Calculated properties

Task: estimate the DFT-HSE06 result for Na3ScTiS5 (space group Cm).
Answer: computed E$_{g}$ (direct) 1.58 eV